## tetragonal Ba1 Cd2 F1 Rh1 (I4/mmm), wavelength: 633, thickness: 10
r2SCAN, from the optical spectrum results
plasma energy of the free electrons: 3.03 eV

## MgTi5As2O16 (Cmmm)
r2SCAN with independent particles and HSE06's gap, at 589 nm results
birefringence at 589 nm, if that lies below the direct gap: 0.220
refractive index at 589 nm, if that lies below the direct gap: 2.35

## hexagonal Cs1 K1 Li12 S7 (P-6)
r²SCAN results
net magnetic moment: 0.00 μB/atom

## tetragonal Bi1 F4 O2 Ta1 (I-4m2)
HSE06 results
calculated band gap: 3.49 eV

## orthorhombic Ag1 Cl1 Cs1 I1 (Cmc21)
r2SCAN+rVV10 results
volume: 34.4 Å³/atom

## hexagonal Ge1 Ni3 Te2 (P63/mmc)
r2SCAN+rVV10 results
density: 7.70 g/cm³
energy above competing phases: 6 meV/atom
cohesive energy: 4.22 eV/atom
states at Fermi level: 0.56 per eV per atom
experiment: density = 7.89 g/cm³ (hexagonal, X-ray density)

## monoclinic Ba1 O6 Sr1 Ti2 (Cm)
r²SCAN results
remark: without LO-TO splitting
highest zone-center phonon frequency: 750 cm-1

## monoclinic O7 Se3 Zn2 (Cm)
HSE06 results
calculated least direct gap: 3.75 eV

## tetragonal B2 Ta2 W1 (P4/mbm)
PET-OMAD, quasi-harmonic to first order (on a structure that the potential relaxed and DFT didn't) results
mean linear thermal expansion at 300 K by a learned potential: 5.7 10⁻⁶/K
mean linear thermal expansion from 300 to 1000 K by a learned potential: 6.6 10⁻⁶/K
mean Grüneisen parameter at 300 K by a learned potential: 1.69
thermal expansion along a at 300 K by a learned potential: 3.2 10⁻⁶/K
thermal expansion along b at 300 K by a learned potential: 3.2 10⁻⁶/K
thermal expansion along c at 300 K by a learned potential: 10.7 10⁻⁶/K

## cubic B4 Ge3 O12 (I-43d)
r²SCAN results
density: 2.63 g/cm³
cohesive energy: 5.84 eV/atom

## orthorhombic K2 O2 Zn1 (Cmc21)
r²SCAN results
net magnetic moment: 0.00 μB/atom

## tetragonal Cu1 F4 Li1 (I4/mcm)
r²SCAN results
electronic permittivity: 3.01
lowest optical vibration: 45 cm⁻¹
highest vibration at Γ, with the longitudinal shift: 691 cm⁻¹
frequency of Li in step with its own copies: 206 cm⁻¹

## orthorhombic Ca1 Li1 Sb1 (Pnma)
r²SCAN results
density: 3.80 g/cm³
cohesive energy: 3.18 eV/atom

## hexagonal Ag2O (P-3m1)
r2SCAN+rVV10, from the optical spectrum results
plasma energy of the free electrons: 4.60 eV

## rhombohedral As1 B1 Ba2 H4 (R3m)
a fit to the RPA's screening (on r2SCAN's bands) results
inverse range of the screening: 1.15 Å⁻¹

## YB3O6 (C2)
r²SCAN results
calculated band gap: 5.61 eV